DFT results

Compound, Space group, Case, Method, Remark, Electron affinity (EA) [eV], experimental value
1T-SnSe2, P-3m1, "free-standing 2D crystal, 3-layer slab", r2SCAN+rVV10, -, 5.32, SnSe2 (P-3m1): electron affinity = 5.18 eV (n-type)
GaAlNAs, R3m, "(11-20) surface, thickness t = 5.3 Å", PBEsol, -, 4.33, -
SnGe2SeTe2, P3m1, "(11-20) surface, thickness t = 4.2 Å", PBEsol, -, 3.97, -
wurtzite InAs, -, "(10-10) surface, thickness t = 7.5 Å", LDA, -, 4.45, InAs (F-43m): electron affinity = 4.9 eV (300 K)
diamond-cubic Ge, Fd-3m, "(111) surface, H-capped slab of thickness 16.4 Å", PBE, -, 3.82, -
chalcopyrite CuGaSe2, I-42d, "(110) surface, 3.9 Å film", PBE, -, 3.67, CuGaSe2 (I-42d): electron affinity = 4 eV
tetragonal zircon BiVO4, -, "(110) surface, thickness t = 10.3 Å", PW91, -, 5.24, -
α-PtO2, P-3m1, "free-standing 2D crystal, 2-layer slab", PBE+D3(BJ), -, 5.41, -
HfTiS2Se2, P2/m, "free-standing 2D crystal, 2-layer slab", r2SCAN+D3(BJ), -, 5.65, -
zinc-blende SnC, -, "(110) surface, H-capped slab of thickness 7.2 Å", HSE06@PBE, -, 2.10, -
Al2SeS, -, "As atom occupying a Se lattice site (As_Se) in a sheet, 1/9 substitution", PBE, doubtful, 5.24, -
BN, -, free-standing 2D crystal, PBEsol, -, 1.25, -
SnSi3, Fmm2, "(010) surface, H-capped slab of thickness 19.2 Å", RPBE, -, 3.63, -
MgGeN2, P3m1, "(11-20) surface, thickness t = 6.5 Å", r2SCAN+D3(BJ), -, 3.73, -
CaAl2Si2, -, "(11-20)-oriented slab, ~8 Å thick, outermost Ca replaced by Sr", PBE, -, 3.15, -
Bi2Sb2SeTe5, Pm, "free-standing 2D crystal, 2-layer slab", rev-vdW-DF2, doubtful, 4.56, -